DFT results

According to r²SCAN, diffusion of the interstitial F along the (101)[010] symmetric tilt grain boundary in θ-CuAl2 (remark: not checked against measurements; a lower structure of the clean boundary exists) has a segregation energy from the same defect in bulk CuAl2 (negative if bound) of -0.65 eV.